Crystal  Space group  Case  Method  Result
V3AlC2  #194  substitutional N on the C site, 1 in 16  r²SCAN  lattice parameter a 2.898 Å; unit cell dimension c 17.89 Å; average distance from the dopant site to its 6 nearest neighbors 2.034 Å; change in cell volume per atom -0.208 %
2Ha-TaSe2  -  substitutional O on the Se site, 1 in 16  r2SCAN+D3(BJ)  lattice parameter a 3.417 Å; unit cell dimension c 13.00 Å; average distance from the dopant site to its 3 nearest neighbors 2.064 Å; change in cell volume per atom -1.459 %